Simulation summary

We ran GGA-PBEsol on PtOsBaO6 (P-31c) (remark: doubtful: the average over energy may be far from the value at the Fermi level itself, and can even change the other way) and found that its DOS near EF (about ±0.4 eV) is 0.442 states/eV per atom.
When C16H6S6 (C2/c) (under 2 GPa) is calculated with rVV10 (remark: doubtful), the electron effective mass is 2.28 mₑ.
When SnAl2ZnN4 (I-42m) is calculated with GGA-PBEsol (remark: without LO-TO splitting), the highest-frequency Γ mode without LO–TO splitting is 668 cm⁻¹.
When GaCu2Mn (P4/mmm) is calculated with HSE (remark: not the ground state; doubtful: it includes the strain energy of another functional's geometry), the formation energy is -0.08 eV per atom.